At the RPBE//rev-vdW-DF2 level, the reaction Rh(cod)(Cp)* → Rh(cyclo[CCHCHCHCH])(cod)* + H* on Rh(211) precovered with 1.1 (Cp) per nm² (1.78 nm² cell, cod: 1,5-cyclooctadiene) (remark: an adsorbate's ring lies on the surface, and has nearly left its metal; the reactant is unbound in this method, so this means little) shows an activation barrier from the adsorbed reactant of 0.47 eV.
At the PW6B95-D3(BJ)//ωB97X-D3(BJ) level, the entrance-channel complex of the gas-phase TiCl4 + GeH3 → TiCl3 + GeH3Cl abstraction (calculated as a doublet) (remark: not checked against measurements) shows an enthalpy at 298 K relative to the separated reactants of -7.4 kJ/mol.
According to rev-vdW-DF2, the reaction IrCl(CO)3* → IrCl(CO)2* + CO* on Si-terminated IrSi(011) (axes b < a < c) precovered with 7.6 Si per nm² (1.57 nm² cell) (remark: this method missed its lab check on clean surfaces' barriers; only an estimate, as no saddle converged) has an energy of the transition state relative to the gas-phase reactant of -2.25 eV and an energy of the transition state less that on the clean surface, both relative to the gas of 0.66 eV.
According to PBEsol ΔSCF on r²SCAN+rVV10 geometries, a C atom (in C6H16NSi; bonded to 3 H and C; one of 4 alike) of reacted SiH3(NiPr2) (split into C6H16NSi (on O) and H (on Mo)) on Mo(110)-(2×1) with 0.5 ML of O in threefold hollow sites (adsorbate coverage of 0.89 per nm²) (remark: not checked against measurements; other products may be lower; the hole is probably overscreened in this small cell) has a core-level C 1s binding-energy shift (relative to C bonded to 3 H and C in gaseous SiH3(NiPr2), after adding the adsorbate-free surface's work function) of 0.10 eV.
According to rev-vdW-DF2, an ordered monolayer of the carboxylic acid C5H10O2 (R-COOH → RCOO* + H*, R = butyl, H* on a surface anion) on uncoated rutile-phase GeO2(110) (areal density 3.74 nm⁻², 2-molecule supercell) (remark: sensitive to the slab's thickness) has a number of gauche bonds in the tails of 0 per cell, a mean number of bonds to the surface of 1.5 per molecule and a mean bond length from the molecule's O to the surface's Ge of 2.00 Å.
According to DD-PBE0 on HSE06 geometries, the (V_O–V_Y) defect complex in cubic Y2O3 (charge -2, spin 1/2, on the Y site with 6 O at a mean 2.28 Å, about C1 symmetry, nucleus: Y with 5 O at 2.11 to 2.34 Å, 3.7 Å from the atom with the most spin) has a net spin on the atom (in its Voronoi cell) of 0.135 electrons.
At the r2SCAN level, the (Al_Ga–O_i) defect complex in InGaZnO4 (space group P2/m) (ordered cations, spin moment of 1 μB in the -1 charge state and 0 μB in the -2 charge state, with the -2 state in a metastable geometry) (remark: one charge is never the lowest (negative U); the pair isn't bound at some charges; such values missed their lab check) shows a relaxation energy (charge -1, from the geometry of charge -2) of 0.95 eV and a relaxation energy (charge -2, from the geometry of charge -1) of 1.56 eV.
According to transition-state theory on rev-vdW-DF2 with r²SCAN+rVV10's prefactor, a single Ta adatom on monolayer 1T-ZrS2 (remark: the same calculation in r2SCAN+rVV10 missed its lab check on barriers) has a rate per path of hopping in the easiest direction (25 °C) of 0.00016 s⁻¹, a rate per path of hopping in the easiest direction (100 °C) of 0.32 s⁻¹, a rate per path of hopping in the easiest direction (250 °C) of 1900 s⁻¹ and a rate per path of hopping in the easiest direction (400 °C) of 230000 s⁻¹.
At the r²SCAN+rVV10 level, an N atom (bonded to 2 H and C, and to Zn of the surface; donating an H bond to F) of intact adsorbed aniline on fluorinated ZnO(10-10) (wurtzite) with F at 11.9 per nm² (adsorbate coverage of 0.75 per nm²) (remark: the surface is metastable, as it has a lower form; a bond of the surface opens) shows a bond length N-H of 1.02 Å, a bond length N-C of 1.45 Å, a bond length N-Zn (to the surface) of 2.03 Å, a hydrogen-bond length from H to its acceptor (donated to F) of 2.02 Å and a height above the adsorbate-free surface's top heavy atom of 1.4 Å.
According to HSE06, a C vacancy near the interface of nitrided SiO2 on the polar faces of 4H-SiC (1.3 Å into the 4H-SiC from interface 1, the Si face, (0001), of 4H-SiC against nitrided SiO2, at a site bonded to 4 Si) (remark: one site in one model) has a net spin moment (charge state 0) of 0.00 μB and a shortest distance across the vacancy, Si-Si (charge state 0) of 2.51 Å.
At the RPBE level, S diffusion along the coincidence interface of Rh(111) with TiN(001) (surface cell ratio 16:11, misorientation 4.3°, ε1 = 2.4% and ε2 = -0.8% in TiN) (remark: the same calculation in r2SCAN missed its lab check; an idealized interface) shows an activation energy including any defect formation (along [-101]) of 1.43 eV, an activation energy including any defect formation (along [1-21]) of 1.43 eV, an activation energy in the easiest direction minus the bulk's of -0.64 eV and an activation energy in the easiest direction minus the bulk's, plus the segregation energy of -1.76 eV.
At the transition-state theory on ωB97M-V//r²SCAN+rVV10 level, the ligand transfer F* + NbCl5 → Cl* + NbFCl4, which hands Cl to a top La atom (originally bonded to 9 F) on LaF3 (0001) surface (cell area 1.33 nm²) (remark: r2SCAN+rVV10 missed its lab check on barriers; a higher saddle may lie on the way; a lower path may exist; the products lie above the transition state) shows a log10 of the rate constant of crossing the barrier in s⁻¹ (from the adsorbed state, 150 °C) of 1.4, a log10 of the rate constant of crossing the barrier in s⁻¹ (from the adsorbed state, 250 °C) of 3.4 and a log10 of the rate constant of crossing the barrier in s⁻¹ (from the adsorbed state, 350 °C) of 4.7.
According to DD-r²SCAN, Si on As's site next to a vacancy of As in zinc-blende GaAs (space group F-43m) (net spin 0 μB at charge 0 and 1 μB at charge -1) (remark: one charge is never the lowest (negative U); such values missed their lab check) has a vertical photoionization energy (electron release from charge -1) of 0.67 eV and a vertical emission energy if radiative (hole capture at charge -1) of 0.67 eV.
According to binary-encounter-Bethe (BEB) theory on Hartree-Fock orbitals with an ωB97M-V threshold, gaseous NiF(dmap) (name: (1-dimethylamino-2-propoxo)fluoronickel) (remark: not checked against measurements; its ionization threshold is unsure) has a total electron-impact ionization cross section at 10 eV of 0.0526 Å², a total electron-impact ionization cross section at 12 eV of 0.274 Å² and a total electron-impact ionization cross section at 15 eV of 1.18 Å².
At the LDA on r²SCAN+rVV10 geometries level, a free-standing ZrO2 slab (parent phase: non-polar orthorhombic Pbcn, orientation: (111), cation layers: 5) (top and bottom surfaces each with 2 O swapped for as many NH per 48 Å², Miller indices of the 5.0 × 5.6 × 5.2 Å cell) (remark: not checked against measurements; the Pbcn crystal isn't quite a minimum; the bare film is only metastable; it may have no barrier to the lower form; only metastable) shows an energy change from the bare film (per O replaced by NH, taking up NH3 and giving off H2O, negative if favorable) of 1.147 eV.
According to r2SCAN, Pt_i in orthorhombic perovskite PbZrO3 (space group Pbam) (remark: a lower state may be missing; the spin is unsure) has a unpaired electrons (charge +4) of 0.0, a unpaired electrons (charge +3) of 1, a unpaired electrons (charge +2) of 0.0, a unpaired electrons (charge 0) of 0.0, a unpaired electrons (charge -2) of 0.0 and a unpaired electrons (charge -4) of 0.0.
At the r2SCAN level, a Ga atom (bonded to 4 O; 3.78 Å from the defect) at an O vacancy with one H 2.8 Å away (charge -1; as H on metal; the missing O was bonded to 2 Ga and 1 Zn; the metals nearest to the vacant site are Ga at 1.5 Å, Zn at 1.9 Å, Ga at 2.1 Å, Zn at 3.3 Å and Ga at 3.4 Å) in a-GaZnO (Ga:Zn = 1:1) (remark: not checked against measurements; a learned potential made the glass; metals trap two of the electrons; without the cell's charged background, about 0.2 eV higher per unit of positive charge; with the core hole its sign may differ) shows an initial-state Ga 1s binding-energy shift (relative to its element's mean in the defect-free film) of 0.07 eV and an initial-state Ga 1s binding-energy shift (relative to the same atom without the defect) of -0.03 eV.
According to transition-state theory on RPBE with r²SCAN+rVV10's prefactor, a single Pd adatom on Ir(100) (remark: the same calculation in r2SCAN+rVV10 missed its lab check on barriers) has a rate per path of hopping in the easiest direction (25 °C) of 1.0 s⁻¹, a rate per path of hopping in the easiest direction (100 °C) of 320 s⁻¹, a rate per path of hopping in the easiest direction (250 °C) of 230000 s⁻¹ and a rate per path of hopping in the easiest direction (400 °C) of 8.7e+06 s⁻¹.
At the HSE06 on r²SCAN geometries level, a Zn atom (neighbours O at 1.91, 1.96, 1.98 and 2.19 Å; nearest metal Zn at 2.87 Å; 4.74 Å from the defect) at an O vacancy holding one H (charge 0; as H on metal; the missing O was bonded to 1 Ga and 3 Zn; nearest metals Zn at 1.6 Å, Ga at 1.9 Å, Zn at 2.3 Å, Zn at 2.3 Å and Ga at 3.2 Å) in a-GaZnO (Ga:Zn = 1:5) (remark: a learned potential made the glass; it may ionize in a larger cell; this form is never the stable one in HSE06) shows a net s spin on the atom (in its PAW sphere) of 0.003 electrons, a net p spin on the atom (in its PAW sphere) of 0.000 electrons and a net d spin on the atom (in its PAW sphere) of 0.002 electrons.
According to RPBE on r²SCAN+rVV10 geometries, a shorted capacitor of tetragonal (P4mm) PbZr0.5Ti0.5O3 (001) between TiN(001) electrodes (16 cation planes thick, ending in (Zr,Ti)O2 below and PbO above, ordered alloy, rock-salt TiN strained to fit the film, abrupt single-domain model, polarized away from the top interface) (remark: not checked against measurements; the electrode is strained by up to 5.5%; sensitive to spin; carriers spilled into the film in r2SCAN+rVV10, so barriers and fields reflect a pinned band edge, not the interface) has an out-of-plane electric field in the film (negative if it opposes the polarization) of -1.0 MV/cm.
At the LAK on r²SCAN geometries level, an O atom (bonded to 2 Ga and 1 Zn; 3.15 Å from the defect) at interstitial H (charge -1; as a hydroxyl; nearest metals Ga at 2.2 Å, Zn at 2.5 Å, Ga at 2.5 Å, Ga at 2.7 Å and Ga at 3.1 Å) in a-GaZnO (Ga:Zn = 5:1) (remark: such values missed their lab check; a learned potential made the glass; metals trap two of the electrons; includes a lasting rearrangement of the glass) shows a quadrupole coupling C_Q of ¹⁷O of 4.67 MHz.
According to RPBE-D3(0) on r²SCAN+rVV10 geometries, one Cl atom on free-standing pristine graphene (where it lands) (remark: the spin state depends on the k-mesh) has a net spin moment of 0.67 μB.
According to r²SCAN+rVV10, the band of the skeletal bend at C bonded to two C and O (mixed with the Cu-O stretch of O bonded to C and Cu; the 3rd highest in wavenumber of 4 such; one mode per cell) at the reacting site after the step Cu(acac)2 → Cu(acac)* + acac* on clean Ru(0001) (simulation cell of 1.0 nm²) (remark: not checked against measurements; the product may have lower forms) has an infrared intensity (per cell, field normal to the surface) of 0.6 km/mol.
According to ωB97M-V/C-PCM//B3LYP-D4, the aqueous oxidation of the Ge-H bond in GeH3-H by H2O2 with HF (3 extra explicit H2O, preassociated etchant at 1 mol/L, concerted oxidation) (remark: this method missed its lab check; the change with temperature is unreliable; B3LYP-D4 and ωB97M-V disagree, so the saddle may be misplaced; probably too high, as this functional overestimates saddles with a long O-O bond; ωB97M-V's barriers for Ge and SiGe are far above those from measured etch rates) has a log10 of the Eyring rate per bond in s⁻¹ (80 °C, 1 mol/L of preassociated etchant) of -12.2.